DFT results

a-SiO2 slab with 4.1 surface OH per nm², reaction [C6H6O3P]* + Ru(tmm)(CO)3 → [C6H6O3P]Ru(tmm)(CO)2* + CO (Ru(tmm)(CO)3 = tricarbonyl(trimethylenemethane)ruthenium) at a full inhibitor layer of phenylphosphonic acid (bound by PhPO3H2 + OH* → PC6H6O3* + H2O; 3.4 per nm²), surface cell area 1.45 nm² by optB88-vdW//r2SCAN+rVV10 (remark: not checked against measurements; one patch of a glass that a learned potential made; the slab has a lower form) => reaction energy to the adsorbed products, relative to the separated reactants 0.69 eV, reaction energy to the fully separated products, referenced to the separated reactants 0.92 eV
clean Ru(0001), reaction Ru(tmm)(CO)3 → C7H5O3Ru* + H* (by C-H scission; Ru(tmm)(CO)3 = tricarbonyl(trimethylenemethane)ruthenium) at a full inhibitor layer of FC6H4NH2 (bound by FC6H4NH2 → C6H5NF* + ½ H2; 2.5 per nm²), surface cell area 1.57 nm² by r2SCAN+rVV10 (remark: not checked against measurements) => reaction energy to the adsorbed products, relative to the separated reactants 0.13 eV
OH-terminated monoclinic HfO2(-111) (2.3 terminal and 2.3 bridging OH nm⁻²), reaction [C4H9S]* + HfCl4 → Cl* + [C4H9S]HfCl3 at a full inhibitor layer of butanethiol (bound by BuSH + OH* → C4H9S* + H2O; 3.8 per nm²), less one molecule per cell,, surface cell area 1.31 nm² by HSE06-D3(BJ)//r2SCAN+rVV10 (remark: not checked against measurements) => reaction energy to the fully separated products, referenced to the separated reactants 0.68 eV
clean TiN(100), reaction [C6H5S]* + MoCl5 → Cl* + [C6H5S]MoCl4* at a full inhibitor layer of benzenethiol (bound by PhSH → C6H5S* + ½ H2; 2.8 per nm²), surface cell area 1.78 nm² by optB88-vdW//r2SCAN+rVV10 (remark: not checked against measurements; in the adsorbed product the ligand only bridges to the surface) => reaction energy to the adsorbed products, relative to the separated reactants -2.62 eV
clean Cu(111), reaction HfCp2Me2 → HfC11H13* + CH3* (HfCp2Me2 = bis(cyclopentadienyl)dimethylhafnium) at a full inhibitor layer of acetylacetone (enol) (bound by Hacac → C5H7O2* + ½ H2; 2.7 per nm²), less one molecule per cell,, surface cell area 1.48 nm² by rev-vdW-DF2//r2SCAN+rVV10 (remark: not checked against measurements; the inhibitors move aside, over an unknown barrier) => reaction energy to the adsorbed products, relative to the separated reactants -0.24 eV